According to ωB97M(2)//PBE0-D3(BJ), the gas-phase reaction YCp2(hmds) → YCp2 + hmds (hmds: bis(trimethylsilyl)amido) (remark: not checked against measurements) has a bond dissociation enthalpy at 298 K of 472.5 kJ/mol.

At the ωB97M(2)//PBE0-D3(BJ) level, the gas-phase reaction SbH2Br → SbH2 + Br shows a bond dissociation enthalpy at 298 K of 265.1 kJ/mol.

According to r2SCAN-D4//PBE0-D3(BJ), the gas-phase reaction Fe(CO)4(PH3) → Fe(CO)4 + PH3 (remark: this method missed its lab check; a ground state's spin is unsure) has a bond dissociation enthalpy at 298 K of 149.2 kJ/mol.

At the r2SCAN-D4//PBE0-D3(BJ) level, the gas-phase reaction HfBr(NMe2)3 → Hf(NMe2)3 + Br (remark: not checked against measurements) shows a bond dissociation enthalpy at 298 K of 477.4 kJ/mol.

At the ωB97M(2)//PBE0-D3(BJ) level, the gas-phase reaction Bi(NMe2)3 → Bi(NMe2)2 + NMe2 (remark: not checked against measurements) shows a bond dissociation enthalpy at 298 K of 197.2 kJ/mol.

At the r2SCAN-D4//PBE0-D3(BJ) level, the gas-phase reaction MoF4 → MoF3 + F shows a bond dissociation enthalpy at 298 K of 455.9 kJ/mol.

At the r2SCAN-D4//PBE0-D3(BJ) level, the gas-phase reaction HfF2Cl2 → HfF2Cl + Cl (remark: not checked against measurements) shows a bond dissociation enthalpy at 298 K of 509.0 kJ/mol.

According to CCSD(T)//PBE0-D3(BJ), the gas-phase reaction La(SiH3)Cl2 → LaCl2 + SiH3 (remark: not checked against measurements) has a bond dissociation enthalpy at 298 K of 230.9 kJ/mol.

According to ωB97M(2)//PBE0-D3(BJ), the gas-phase reaction SnCl4(AsH3) → SnCl4 + AsH3 (remark: not checked against measurements; a ligand is only loosely held) has a bond dissociation enthalpy at 298 K of 6.3 kJ/mol.

According to r2SCAN-D4//PBE0-D3(BJ), the gas-phase reaction TeBr2 → TeBr + Br (remark: spin-orbit coupling is treated only roughly) has a bond dissociation enthalpy at 298 K of 203.7 kJ/mol.

At the ωB97M-V//PBE0-D3(BJ) level, the gas-phase reaction Mo(CO)5(PH3) → Mo(CO)5 + PH3 (remark: this method missed its lab check) shows a bond dissociation enthalpy at 298 K of 136.0 kJ/mol, a Gibbs energy of reaction at 298 K and 1 bar of 99 kJ/mol, a Gibbs energy of reaction at 500 K and 1 bar of 72 kJ/mol and a Gibbs energy of reaction at 700 K and 1 bar of 45 kJ/mol.

At the r2SCAN-D4//PBE0-D3(BJ) level, the gas-phase reaction SiF4(PH3) → SiF4 + PH3 (remark: not checked against measurements; a ligand is only loosely held) shows a bond dissociation enthalpy at 298 K of 3.8 kJ/mol.